Simulation summary

compound	case	theory	remark	isotropic part of the ²⁹Si hyperfine tensor [MHz]	axial spin-dipolar term b of the ²⁹Si A-tensor (A∥ = a_iso + 2b) [MHz]
3C-SiC	Si-site Ag (Ag_Si), 3C polytype, charge +1, spin 1, about C3v symmetry, nucleus: Si with 4 C at 1.88 to 1.89 Å, 1.88 Å from the atom with the most spin, mean of 3 alike	DD-PBE0 on HSE06 geometries	the isotropic part lacks core polarization	8.82	0.13